First-principles data

When an O atom (bonded to 3 In and 1 Zn; 3.71 Å from the defect) at an O vacancy (charge +2; the missing O was bonded to 4 In; nearest metals In at 2.4 Å, In at 2.4 Å, In at 2.5 Å, In at 2.7 Å and Zn at 3.0 Å) in a-In-Zn-O (cation ratio In:Zn = 1:2) is calculated with r²SCAN (remark: such values missed their lab check; a learned potential made the glass; the structure isn't a minimum in HSE06), the ¹⁷O NMR quadrupolar coupling parameter C_Q is 2.61 MHz and the asymmetry parameter of the nuclear quadrupole interaction is 0.68.
When the recoil ejection of O from the surface of rearranged form of amorphous SiO2 with OH (kick along the outward normal to the O atom, which has 2 O-Si bonds to the surface and lies 1.59 Å below the highest atom, 1.45 nm² cell at 0 K, one trajectory after a recoil of 12.58 eV) is calculated with r2SCAN molecular dynamics (remark: a learned potential made the glass), the vertical rise Δz of O at 56.79 fs is 3.55 angstrom, the vertical rise Δz of O at 68.79 fs is 4.03 angstrom, the vertical rise Δz of O at 82.29 fs is 4.56 angstrom and the vertical rise Δz of O at 94.29 fs is 5.02 angstrom.
When I on Si's site in diamond cubic Si (space group Fd-3m) (charge +1) is calculated with r²SCAN (remark: rough, as its electronic state depends on the k-points), the smallest eigenvalue of the on-site force-constant matrix of I is 3.3 eV/Å², the on-site force constant of I along the intermediate principal axis is 3.3 eV/Å² and the on-site IFC of I (stiffest axis) is 4.1 eV/Å².
We ran transition-state theory on r2SCAN+rVV10 on the reaction O-Si(OEt)3* + H2O → O-Si(OH)(OEt)2* + EtOH (co-reactant's ligand exchange; following O-H* + Si(OEt)4 → O-Si(OEt)3* + EtOH; the grafted Si is bonded to one O of the surface) on non-crystalline InGaZnO₄ with 6.9 surface OH per nm² (cell cross-section 1.16 nm² parallel to the surface) (remark: this method missed its lab check on barriers; one patch of a glass that a learned potential made; the barrier may be largely the molecule's release from another site) and found that its log10 of the surface reaction rate constant in s⁻¹, starting from the adsorbed state, at 400 °C is 2.4.
We ran rev-vdW-DF2//r2SCAN+rVV10 on the reaction Ru(EtCp)(NC4H4) → Ru(EtCp)* + NC4H4* (Ru(EtCp)(NC4H4) = (ethylcyclopentadienyl)(pyrrolyl)ruthenium) at a full inhibitor layer of bis(dimethylamino)dimethylsilane (bound by SiMe2(NMe2)2 → SiC6H17N2* + ½ H2; 1.9 per nm²) on bare Ru(0001) (1.57 nm² cell) (remark: not checked against measurements; the inhibitors move aside, over an unknown barrier; the top may be a constrained point on the way into the layer) and found that its transition-state energy referenced to the reactants at infinite separation is 1.10 eV and its change in transition-state energy on inhibition, inhibited minus uninhibited, most favourable site on each surface is 4.27 eV.
We ran LAK on Sc₃OsC₄ (space group C2/m) (r2SCAN-relaxed structure, b < c < a) and found that its average carrier speed at the Fermi level is 4.74 ×10⁵ m/s.
When the gas-phase reaction Ru(iPr-amd)3 + H2O → Ru(OH)(iPr-amd)2 + HiPr-amd (iPr-amd: N,N'-diisopropylacetamidinato) is calculated with PBE0-D3(BJ), the magnitude of the imaginary frequency at the transition state is 146 cm⁻¹, the breaking O-H bond length in the transition state is 1.008 angstrom, the breaking Ru-N bond length in the transition state is 2.721 angstrom, the length of the incipient N-H bond at the first-order saddle point is 1.632 angstrom and the length of the incipient Ru-O bond at the first-order saddle point is 2.517 angstrom.
When CoF adsorbed on Si-terminated CoSi2(111) is calculated with optB88-vdW//rev-vdW-DF2 (remark: the same calculation in rev-vdW-DF2 missed its lab check; some starts fell apart, so it may be short-lived), the formation energy referenced to solid Co and gas-phase HF and H₂ is -0.48 eV.
We ran rev-vdW-DF2 on surface-bound AlCl₂ on aluminum-terminated θ-CuAl₂(001) and found that its minimum Al-Al bond length between adsorbate and surface is 2.59 angstrom, its shortest adsorbate-to-substrate Cl–Al bond distance is 2.40 angstrom and its maximum Al-Cl bond length within the adsorbate is 2.32 angstrom.
We ran PBEsol on wurtzite-type GaN with magnesium substituted on 4.17% and titanium on 4.17% of the cation sites (single-domain, fully relaxed Ga₄₄Mg₂Ti₂N₄₈ supercell, one special quasi-random structure) (remark: the same calculation in r2SCAN+rVV10 missed its lab check) and found that its piezoelectric charge constant d33 is 3.2 pm/V, its piezoelectric charge constant d31 is -1.6 pm/V, its piezoelectric charge constant d15 is -3.2 pm/V and its effective piezoelectric coefficient d33,f of a clamped film along c is 2.32 pm/V.
When the gas-phase ion-pair formation e⁻ + GaMe2(OH) → GaMe(OH)⁺ + CH3⁻ + e⁻ is calculated with B2GP-PLYP-D3(BJ)//ωB97X-D3(BJ) (remark: not checked against measurements), the thermochemical threshold Eth(0 K) is 9.86 eV.
When dissociative ionization of gaseous SbHBr into SbH + Br⁺ + 2 e⁻ by electron impact is calculated with r2SCAN-D4//ωB97X-D3(BJ) (remark: not checked against measurements), the thermochemical threshold Eth(0 K) is 14.51 eV.
When gaseous C4H4N (SMILES C1=C[N]C=C1) is calculated with ωB97M-V//ωB97X-D3(BJ) (remark: not checked against measurements), the AEA is 2.09 eV.
We ran r²SCAN on a free-standing 0.22 nm thick (0001) film of Os (space group P63/mmc) (1 atomic layer) (remark: this method missed its lab check on elements' work functions; the relaxation wasn't fully converged; magnetic here, unlike the bulk, perhaps spuriously) and found that its work function is 5.57 eV.
When charge-compensated La/Ce co-doped polar orthorhombic ZrO₂ (Pca2_1) with La on 12.5% and Ce on 6.25% of cation sites and vacancies on 3.12% of O sites (zero external stress, random alloy modelled by one Zr₂₆La₄Ce₂O₆₂ SQS) is calculated with PBEsol (remark: not checked against measurements; the polar phase is strongly distorted), the a-axis lattice parameter is 5.276 angstrom, the b-axis lattice parameter is 5.172 angstrom and the lattice constant c is 5.175 angstrom.
When the gas-phase dissociative electron attachment e⁻ + AcOtBu → OtBu + CH3CO⁻ (parent molecule: tert-butyl acetate) is calculated with ωB97M-V//ωB97X-D3(BJ) (remark: not checked against measurements), the thermochemical threshold Eth(0 K) is 3.80 eV.
When O at the Σ7 (321)[-111] symmetric tilt grain boundary in fcc Cu (one solute atom per 0.96 nm²) is calculated with PBEsol (remark: the same calculation in r2SCAN missed its lab check), the solute binding energy at the most stable site relative to an interstitial site in bulk Cu, negative if bound is -0.96 eV.
When gas-phase ligand exchange between RhCl₃ and Zn(C₂H₅)₂ to form Rh(C₂H₅)Cl₂ and Zn(C₂H₅)Cl is calculated with transition-state theory with Eckart tunneling on PBE0-D3(BJ)//ωB97X-D3(BJ) (remark: not checked against measurements; a ground state's spin is unsure; overstated, as the saddle lies below the reactants; the pair may be trapped as a complex), the log10 k at 100 °C (high-pressure limit, k in cm³ molecule⁻¹ s⁻¹) is -10.2, the log10 k at 200 °C (high-pressure limit, k in cm³ molecule⁻¹ s⁻¹) is -11.1, the log10 k at 300 °C (high-pressure limit, k in cm³ molecule⁻¹ s⁻¹) is -11.8 and the log10 k at 400 °C (high-pressure limit, k in cm³ molecule⁻¹ s⁻¹) is -12.2.
When the reaction H* + H* → H2(g) (recombinative desorption) at neighbouring atoms of two dimers in one row (Si-H and Si-H) on otherwise clean Si(001)-2×1 in which one C atom sits in the nearest like top site that has no bond to the site (cell cross-section 2.36 nm² parallel to the surface) is calculated with HSE06-D3(BJ)//r2SCAN+rVV10 (remark: r2SCAN+rVV10 missed its lab check on barriers; a bare dimer is flat rather than buckled in some state; a state with two lone dangling bonds may have a lower, spin-polarized form), the forward activation energy is 2.24 eV and the reverse reaction barrier relative to the adsorbed product state is 0.19 eV.
We ran HSE06 (partly with r2SCAN force constants) + T-matrix and Boltzmann transport on Na_Al in α-aluminium oxide (charge state -2, free-carrier scattering neglected, directionally averaged) (remark: the same calculation in r2SCAN missed its lab check on dopants that give free carriers; the defect's scattering is probably a little low) and found that its lattice thermal conductivity at 300 K for a defect concentration of 1 × 10¹⁷ cm⁻³ is 37.3 W/mK, its lattice thermal conductivity at 300 K for a defect concentration of 1 × 10¹⁸ cm⁻³ is 37.3 W/mK, its lattice heat conductivity for 1 × 10¹⁹ defects per cubic centimeter at 300 K is 36.7 W/mK, its 300 K lattice thermal conductivity at a defect density of 1E20 cm-3 is 32.2 W/mK and its κL at 300 K with 1 × 10²¹ defects/cm³ is 20.2 W/mK.
We ran r²SCAN on N occupying the oxygen site in amorphous 1:3:2 In-Ga-Zn oxide (site: O, original coordination: 2 Ga (1.82, 1.88 Å) + 1 Zn (1.94 Å), Fermi level: CBM, reference states: ½N₂ and ½O₂) (remark: a learned potential made the glass; not checked against measurements, and a related check on crystals missed; one site in one model) and found that its E_f (q = +1) is 5.71 eV and its E_f (q = -1) is 3.80 eV.
When O at an interstitial site in amorphous In-Ga-Zn oxide (In:Ga:Zn = 4:2:3 at. ratio) (at a site where it rests at charge 0 as a peroxide ion, with O bonded to Ga at 1.89 Å, Zn at 2.09 Å, and O bonded to Ga at 2.05 Å, Zn at 2.25 Å, In at 2.40 Å, Fermi level at the conduction band minimum, against ½O2) is calculated with DD-PBE0 (remark: a learned potential made the glass; not checked against measurements, and a related check on crystals missed; one site in one model), the E_f (q = 0) is 0.84 eV and the E_f (q = -2) is -1.02 eV.
We ran PBEsol (partly with r2SCAN force constants) + T-matrix and Boltzmann transport on interstitial Zn in bixbyite In2O3 (space group Ia-3) (charge +2, no free-carrier scattering) (remark: the same calculation in r2SCAN missed its lab check on dopants that give free carriers; the defect's scattering is probably a little low) and found that its defect concentration for a 10% reduction in lattice thermal conductivity at 300 K is 1.4e+19 cm^-3 and its defect concentration for a 50% reduction in lattice thermal conductivity at 300 K is 2.9e+20 cm^-3.
We ran LAK on r2SCAN geometries on an O atom (bonded to 2 Ga and 1 Zn; 3.08 Å from the defect) at an O vacancy holding two H (charge 0; as two H on metals; the missing O was bonded to 2 Ga and 2 Zn; nearest metals Zn at 1.8 Å, Ga at 2.0 Å, Ga at 2.1 Å, Zn at 2.3 Å and Ga at 3.3 Å) in a-Ga-Zn-O (cation ratio Ga:Zn = 5:1) (remark: such values missed their lab check; a learned potential made the glass) and found that its ¹⁷O NMR quadrupolar coupling parameter C_Q is 5.41 MHz.